Simulation summary

non-crystalline InGaZnO4, Zn atom (bonded to 4 O; to 5 O without the defect; 3.72 Å from the defect) at an O vacancy (charge +2; the missing O was bonded to 2 In, 1 Ga and 1 Zn; nearest metals Ga at 2.1 Å, In at 2.4 Å, Zn at 2.6 Å, In at 2.8 Å and Zn at 3.2 Å) | r2SCAN (remark: such values missed their lab check; a learned potential made the glass; includes a lasting rearrangement of the glass) | zinc-67 quadrupolar coupling C_Q 24.5 MHz | asymmetry parameter η of the electric field gradient tensor 0.60